BaMnSn$_{2}$F$_{8}$ (P$\bar{1}$) | r²SCAN+U+rVV10 | center-to-center distance between adjacent layers in the bulk 5.95 angstrom | distance of closest approach between atoms of different layers 2.55 angstrom
BaCuIn$_{2}$ (Cmcm), V$_\text{Cu}^{×}$ defect, at the Cu-rich extreme | r2SCAN | formation energy of the unrelaxed defect 0.45 eV | change in total magnetization 0.0 μ_B